Calculated properties

Bi12SnO20 (I23), S substituting for O (3-fold site), 1 in 20 / DFT (PBEsol) / ΔE_sub 1.79 eV
HfPdSi (No. 62), point defect Alᵢ⁰, pure-element reservoirs, 24-atom supercell / DFT (PBEsol) / formation energy E_f 5.22 eV
CrF₅ (No. 15), point defect Cuᵢ⁰, 36-atom supercell / rVV10 / total spin magnetic moment of the cell 9 Bohr magnetons / largest on-site spin moment 1.277 Bohr magnetons
Fe₉Co₂Pt (No. 123), point defect V_Fe⁰ (next to 4 Co and 10 Fe), 24-atom supercell / DFT (PBEsol) / electronic density of states near the Fermi level (within about 0.4 eV) 0.878 states/eV per atom / spin polarization ratio near the Fermi energy -24.57 % / total spin magnetic moment of the cell 51.66 Bohr magnetons / largest on-site spin moment 2.718 Bohr magnetons
ZrSnTe₄ (No. 74) / hybrid DFT (HSE06) / electronic density of states near the Fermi level (within about 0.4 eV) 0.324 states/eV per atom
LaBiTe (P4/nmm), Se substituting for Te, 1 in 8 / DFT (PBEsol) / ΔE_sub -0.48 eV
RbFeO6I (P312), (11-20) surface, 5.0 Å film / DFT (r2SCAN) / largest on-site spin moment 2.802 Bohr magnetons
Ca4AgAuCu8As6 (I-42m) / SevenNet-0 (machine-learned potential) / maximum phonon frequency at Γ (simulation cell) 256.6 cm^-1 / mixing energy relative to Ca₂AgCu₄As₃ and Ca₂AuCu₄As₃ in the P4̄m2 structure -0.424 meV per atom
AlB₂N₂P (No. 156), point defect Si_N (site 2 of 4), 25% Si doping / r2SCAN+rVV10 / length of lattice vector a 2.739 Å / c lattice constant 20.02 Å / average of the 3 shortest interatomic distances from the doping site 2.094 Å / per-atom volume change ΔV/V0 4.504 %
RbUCuS₃ (No. 63), point defect Zn_Cu, 1-in-6 replacement / vdW-DF2 / electronic density of states near the Fermi level (within about 0.4 eV) 0.545 states/eV per atom / spin polarization ratio near the Fermi energy 98.57 % / total spin magnetic moment of the cell 13 Bohr magnetons / largest on-site spin moment 2.160 Bohr magnetons
W₂Mo₇Pt₃ (No. 6), point defect Hf_W (site 2 of 2), 1-in-4 replacement / MGGAC / electronic density of states near the Fermi level (within about 0.4 eV) 0.831 states/eV per atom
TaW4Mo (P21/m), (001) surface, 15.5 Å film / hybrid DFT (HSE06) (remark: doubtful: it includes the strain energy of another functional's geometry) / γ_surf 3.58 J/m²
SrPd₆In₆ (No. 12), point defect V_In⁰ (site 3 of 3), 26-atom supercell / hybrid DFT (HSE06) / electronic density of states near the Fermi level (within about 0.4 eV) 0.404 states/eV per atom
Ga₂Al₂NP₃ (No. 160) / r2SCAN+D3(BJ) / directionally averaged hole effective mass (harmonic mean) 0.289 mₑ
Ca₂Ir₂In(100) surface (No. 127), t_film = 6.9 Å / HSE12s / calculated electronic band gap 0.00 eV
KTlCl2 (R3m), Eu substituting for K, 1 in 7 / MGGAC / total spin magnetic moment of the cell 7.941 Bohr magnetons / largest on-site spin moment 6.614 Bohr magnetons